DFT results

TiN (Fm-3m), (223) surface, unreconstructed, vicinal to Ti-ended (111), lowest-energy edge termination in PBEsol at midway chemical potentials, whose least coordinated atom is N with 3 neighbours, with 1.3 more N atoms per period than the crystal and its terraces would have | RPBE on rescaled PBEsol geometries (remark: not checked against measurements) | WF 4.17 eV; vs expt.: TiN (Fm-3m): work function = 3.74 eV
cobalt (Fm3̄m), (335) slab, unreconstructed, vicinal to (111) | r2SCAN+rVV10 on rescaled PBEsol geometries (remark: not checked against measurements) | WF 4.79 eV; vs expt.: Co (fcc, Fm-3m): work function = 5 eV